DFT results

1. neutral Sr atom interacting with a neutral Rh atom in vacuum, lowest electronic state found, unrestricted calculation: scalar-relativistic r2SCAN expectation value of S² (0.7 Å apart) 0.75, expectation value of S² (0.8 Å apart) 0.76, expectation value of S² (0.9 Å apart) 0.76, expectation value of S² (1 Å apart) 0.75, expectation value of S² (1.1 Å apart) 0.75, expectation value of S² (1.2 Å apart) 0.75
2. neutral V atom interacting with a neutral Y atom in vacuum, lowest electronic state found, unrestricted calculation: scalar-relativistic r2SCAN expectation value of S² (2 Å apart) 2.21, expectation value of S² (2.2 Å apart) 6.55